Simulation summary

Crystal & System & Theory & Remark & Surface reaction barrier from the adsorbed reactant, E$_{act}$ [eV] & E$_{TS}$ − E(separated reactants) [eV] & Backward barrier from the adsorbed products [eV] \\
\hline
α-cristobalite SiO$_2$(101) surface with a single-silanol density of 4.9 nm⁻² & reaction O-WF5* + N2H4 → O-WF4(NHNH2)* + HF (co-reactant's ligand exchange; following O-H* + WF6 → O-WF5* + HF; the grafted W is bonded to one O of the surface), lateral cell area of 1.63 nm² & r2SCAN+rVV10 & this method missed its lab check on barriers; a higher saddle may lie on the way; a lower path may exist & 1.24 & 0.12 & 0.28 \\